Calculated properties

## m-hafnium oxide, Ni interstitial (Ni<sub>i</sub>), charge -1, spin 1/2, about C1 symmetry, nucleus: O with 1 Ni at 1.99 Å and 3 Hf at 2.12 to 2.16 Å, 1.99 Å from the atom with the most spin
r2SCAN on HSE06 geometries results
remark: this charge is never the stable one
¹⁷O quadrupolar coupling constant C<sub>Q</sub>: -1.88 MHz
Voronoi spin population of the atom: 0.003 electrons

## alpha-quartz silica, defect pair of C incorporated on the Si sublattice and As incorporated on the Si sublattice (C<sub>Si</sub>–As<sub>Si</sub>), charge 0, spin 1/2, about C1 symmetry, nucleus: O with 1 C at 1.39 Å and 1 Si at 1.66 Å, 3.94 Å from the atom with the most spin
r2SCAN on HSE06 geometries results
remark: this charge is never the stable one
¹⁷O quadrupolar coupling constant C<sub>Q</sub>: -9.66 MHz
Voronoi spin population of the atom: 0.040 electrons